Simulation summary

At the r2SCAN level, rhombohedral Se₂SnSr [R-3m] shows a magnetic moment of 0.00 μB per atom.

At the r2SCAN level, orthorhombic B₃Ir₂Lu₃Ni₄ [C222] shows an atomic volume of 13.6 A^3/atom.

According to r²SCAN+rVV10, cubic Cs₂O₃Sn₂ [Pm-3m] has a hole effective mass in the heaviest direction of 0.65 mₑ, a vertical energy spacing from the valence band edge to the next band below of 0.61 eV, a minimum CB to CB+1 separation ΔE_min around the CBM of 0.00 eV, a smallest separation ΔE_min to the next band for near-edge hole states of 0.52 eV, an absolute CBM offset between spin channels of 0.00 eV and an absolute VBM offset between spin channels of 0.00 eV.

At the r²SCAN+rVV10 level, CsLuS2 [P63/mmc] shows an atomic volume of 27.2 A^3/atom.